We ran PBEsol on ordered PtGe<sub>0.5</sub>Si<sub>0.5</sub> (space group P4/mmm) (under 8 GPa) and found that its calculated band gap is 0.00 eV. We ran revPBE on TaO2H (space group P4/mmm) and found that its calculated band gap is 1.45 eV. We ran LDA on pyrite-type RuS2 (space group Pa-3) (-1.5% biaxial strain in the (001) plane) and found that its calculated smallest direct gap is 0.913 eV. In experiments on unstrained RuS2 (Pa-3), the smallest direct gap is 1.85 eV. When MoNi (space group P-6m2) is calculated with EAM (force field), the volume is 14.3 Å³ per atom. When ordered Cd<sub>0.2</sub>Zn<sub>0.8</sub>Se (space group I-4m2) is calculated with LDA, the hole mass (harmonic mean over directions) is 0.198 m_e. When rhombohedral BiKF4 (space group R-3m, No. 166) is calculated with LDA, the elastic constant C33 is 62.61 GPa, the elastic constant C44 is 21.89 GPa, the Poisson's ratio (Hill average) is 0.309, the longitudinal speed of sound in a polycrystal is 4.033 km/s, the transverse speed of sound in a polycrystal is 2.118 km/s and the elastic Debye temperature is 279.5 K. When ordered Mg<sub>0.25</sub>Cd<sub>0.75</sub>O (space group P3m1) (ε_[0001] = -0.5%, uniaxial) is calculated with AM05, the energy relative to the unstrained cell is 0.097 meV/atom and the uniaxial stress, positive in tension is -0.352 GPa. When CoCs<sub>2</sub>SiO<sub>4</sub> (space group Cmc2<sub>1</sub>) (moments aligned ferromagnetically) is calculated with PBEsol, the net moment is 0.38 μB per atom.